- ZrHf3S8 (#10), free-standing 2D crystal, layer number N = 1: PET-OMat-S+D3(BJ) (machine-learned potential) enthalpy of formation -1.60 eV atom⁻¹
- AuAgK2O4 (#2): PBE enthalpy of formation -0.75 eV atom⁻¹
- beta-GaSe (P63/mmc), sheet, 1 layer: rev-vdW-DF2 (remark: doubtful: it includes the strain energy of another functional's geometry) enthalpy of formation -0.52 eV atom⁻¹
- Li6VBr2Cl6 (Fm-3m): r²SCAN enthalpy of formation -1.93 eV atom⁻¹